Simulation summary

With r2SCAN+rVV10, we obtain for the band of the rock of CH3 bonded to C (mixed with the C-C stretch of CH3 bonded to C; the higher in wavenumber of 2 such; 4 modes per cell) at the reacting site after the step Hf(NEtMe)4 → Hf(NEtMe)3* + NEtMe* on clean α-quartz SiO$_{2}$(0001), its surface capped by siloxane (Si-O-Si) bridges (1.4 nm² supercell) (remark: such values missed their lab check in r2SCAN+rVV10; the product may have lower forms) a harmonic freq. (intensity-weighted avg.) of 1078 cm^-1 and a harmonic frequency with H replaced by D of 896 cm^-1.
With r2SCAN+rVV10, we obtain for the band of the Si-Cl stretch of Cl bonded to Si (one mode per cell) at the reacting site before the step Cl* + H* → HCl(g) (at neighbouring atoms of two dimers in one row (Si-Cl and Sn-H)) on otherwise unpassivated Si(001)-2×1 surface (2.4 nm² supercell) a mean bond length ⟨r⟩ of the stretching bonds of 2.072 Å and a Cartesian IFC between the bonded atoms in the bond direction of 13.8 eV/Å².